| crystal | symmetry | method | resistivity times mean free path along worst axis [×10⁻¹⁶ Ω m²] |
|---|---|---|---|
| V₄MnSi₃ | I4/mcm, #140 | DFT-r2SCAN | 40.6 |
| HfZr₅Zn₆ | Cmmm, #65 | DFT-r2SCAN | 56.8 |